Calculated properties

compound; space group; theory; result
Zr6NiRu5; No. 71; r²SCAN; "elastic stiffness C11 279 GPa; elastic stiffness C12 114 GPa; elastic stiffness C13 146 GPa; elastic stiffness C22 316 GPa; elastic stiffness C23 114 GPa; elastic stiffness C33 280 GPa"
UCo2Ge2; No. 139; r²SCAN; "elastic stiffness C11 215 GPa; elastic stiffness C12 103 GPa; elastic stiffness C13 83.9 GPa; elastic stiffness C33 235 GPa; elastic stiffness C44 71.9 GPa; elastic stiffness C66 79.8 GPa"
SrSeO4; No. 63; r²SCAN; "elastic stiffness C44 23.5 GPa; elastic stiffness C55 5.2 GPa; elastic stiffness C66 15.8 GPa"
Ca2BiVO6; Cmc21; r²SCAN; "elastic stiffness C44 34.9 GPa; elastic stiffness C55 33.4 GPa; elastic stiffness C66 13.6 GPa"
Ti7Ni6; No. 166; r²SCAN; "elastic stiffness C11 299 GPa; elastic stiffness C12 95.3 GPa; elastic stiffness C13 104 GPa; elastic stiffness C33 271 GPa; elastic stiffness C44 58.7 GPa; elastic stiffness C14 2.1 GPa"
Sc4SnBiTe2; No. 10; r2SCAN+rVV10; "elastic stiffness C11 116 GPa; elastic stiffness C12 36.5 GPa; elastic stiffness C13 46.8 GPa; elastic stiffness C22 116 GPa; elastic stiffness C23 47.3 GPa; elastic stiffness C33 103 GPa"
AgHgI2; No. 2; r2SCAN+rVV10; "elastic stiffness C24 -5.3 GPa; elastic stiffness C25 -0.1 GPa; elastic stiffness C26 2.7 GPa; elastic stiffness C34 3.0 GPa; elastic stiffness C35 -0.5 GPa; elastic stiffness C36 1.5 GPa"
Ba3Pd4P4; No. 12; r²SCAN; elastic stiffness C46 -0.9 GPa
Sr3CaMg; No. 12; r²SCAN; "elastic stiffness C44 15.9 GPa; elastic stiffness C55 10.6 GPa; elastic stiffness C66 12.8 GPa; elastic stiffness C15 -4.3 GPa; elastic stiffness C25 -2.3 GPa; elastic stiffness C35 5.7 GPa"
Ba3SrAs2N; No. 71; r2SCAN+rVV10; "elastic stiffness C44 20.4 GPa; elastic stiffness C55 18.2 GPa; elastic stiffness C66 28.1 GPa"
β-BaZrF6; -; r²SCAN; "elastic stiffness C44 58.1 GPa; elastic stiffness C55 20.8 GPa; elastic stiffness C66 17.4 GPa"
olivine Er2ZnS4; -; r²SCAN; "elastic stiffness C11 107 GPa; elastic stiffness C12 52.3 GPa; elastic stiffness C13 53.3 GPa; elastic stiffness C22 115 GPa; elastic stiffness C23 52.9 GPa; elastic stiffness C33 129 GPa"
NiMoO4; No. 63; r2SCAN+U; "elastic stiffness C11 205 GPa; elastic stiffness C12 57.6 GPa; elastic stiffness C13 52.2 GPa; elastic stiffness C22 116 GPa; elastic stiffness C23 37.7 GPa; elastic stiffness C33 100 GPa"
La3CoIn3Sn2; No. 189; r²SCAN; "elastic stiffness C11 99.4 GPa; elastic stiffness C12 35.3 GPa; elastic stiffness C13 41.0 GPa; elastic stiffness C33 114 GPa; elastic stiffness C44 54.2 GPa"
MgBeSn2P4; No. 82; r²SCAN; elastic stiffness C16 -0.8 GPa
SrPdGa2; No. 63; r²SCAN; "elastic stiffness C11 120 GPa; elastic stiffness C12 35.0 GPa; elastic stiffness C13 64.0 GPa; elastic stiffness C22 73.6 GPa; elastic stiffness C23 32.3 GPa; elastic stiffness C33 83.7 GPa"
RhPS; No. 29; r²SCAN; "elastic stiffness C44 90.7 GPa; elastic stiffness C55 91.2 GPa; elastic stiffness C66 92.3 GPa"
Ti5VGa6; No. 71; r²SCAN; "elastic stiffness C44 118 GPa; elastic stiffness C55 88.7 GPa; elastic stiffness C66 116 GPa"
Mg3Pt5; Cmmm; r²SCAN; "elastic stiffness C11 213 GPa; elastic stiffness C12 148 GPa; elastic stiffness C13 130 GPa; elastic stiffness C22 241 GPa; elastic stiffness C23 135 GPa; elastic stiffness C33 242 GPa"
C12H8Cl3NO2S; No. 2; r2SCAN+rVV10; "elastic stiffness C45 0.5 GPa; elastic stiffness C46 -0.3 GPa; elastic stiffness C56 -0.8 GPa"
La4Ni3Ru; Pmm2; r²SCAN; "elastic stiffness C44 24.5 GPa; elastic stiffness C55 11.6 GPa; elastic stiffness C66 6.8 GPa"
C7H13N3; No. 2; r2SCAN+rVV10; "elastic stiffness C24 -4.7 GPa; elastic stiffness C25 -2.3 GPa; elastic stiffness C26 -0.1 GPa; elastic stiffness C34 1.1 GPa; elastic stiffness C35 -1.4 GPa; elastic stiffness C36 1.2 GPa"
LiMn(SO4)(OH); No. 14; r2SCAN+U; "elastic stiffness C11 66.9 GPa; elastic stiffness C12 32.2 GPa; elastic stiffness C13 35.4 GPa; elastic stiffness C22 108 GPa; elastic stiffness C23 48.6 GPa; elastic stiffness C33 97.3 GPa"
Rb2HgF4; I4/mmm; r²SCAN; "elastic stiffness C11 63.9 GPa; elastic stiffness C12 15.9 GPa; elastic stiffness C13 29.3 GPa; elastic stiffness C33 70.9 GPa; elastic stiffness C44 9.3 GPa; elastic stiffness C66 6.1 GPa"